Task: estimate the r²SCAN+rVV10 result for the (010) surface of MoW2Ta3LaS12 (space group P21/m).
Answer: semilocal ionisation potential IP = E_vac − E_V 2.94 eV and semi-local DFT electron affinity (EA) 2.01 eV

Task: estimate the r²SCAN result for PdSr (space group Fm-3m) (spin-restricted).
Answer: computed band gap 0.0 eV

Task: estimate the r²SCAN+rVV10 result for Hf2InAsTe2 (space group P-3m1).
Answer: bulk modulus B 53 GPa

Q: What does r²SCAN+rVV10 give for Sn2Sr5As6 (space group Pbam)?
A: The enthalpy of formation is -1.1 eV/atom.

Q: What does r²SCAN+rVV10 give for Pd15GdSbSe31 (space group P1)?
A: The bulk modulus B is 44 GPa.

Q: What does r²SCAN give for the (001) surface of AlRu6Ti3Si2 (space group Fddd)?
A: The surface energy γ is 2.6 J m-2.

Task: estimate the r²SCAN+rVV10 result for GeNb3S6 (space group P6322).
Answer: bulk modulus B 70 GPa

Task: estimate the r²SCAN result for the (110) surface of Sr4GeP4 (space group P-43n).
Answer: surface energy γ 1.0 J m-2

Q: What does r²SCAN give for the (100) surface of Zn2PN3 (space group Cmc21)?
A: The surface energy γ is 1.4 J m-2.

Q: What does r²SCAN give for Ti4Y3LuO14 (space group R-3m)?
A: The computed band gap is 3.2 eV.

Q: What does r²SCAN give for the (0001) surface of Ti3C2Sb (space group P63/mmc)?
A: The surface energy γ is 0.9 J m-2.

Task: estimate the r²SCAN result for RhRu7Ge12 (space group P21212).
Answer: computed band gap 0.0 eV

Q: What does DD-RSH-CAM give for T2-Al2MgC2?
A: The computed energy by which the lowest direct gap exceeds the band gap with the DD-RSH-CAM functional is 1.36 eV.

Q: What does HSE06+D3 give for neutral v_Se in LuGeSe3 (space group R-3) (Se-rich conditions)?
A: The defect formation enthalpy ΔH_f is 2.6 eV.

Task: estimate the r²SCAN result for Nb6O13 (space group C2/m).
Answer: ρ_calc 4.90 g/cm³, formation energy with respect to competing phases 32 meV per atom, energy of cohesion 6.77 eV/atom and N(E_F) 0.35 per eV per atom

Q: What does HSE give for Be3N2 (space group Ia-3)?
A: The enthalpy of formation is -1.2 eV/atom.
As measured, it has a formation enthalpy of -588.27 kJ/mol (cubic, 298.15 K).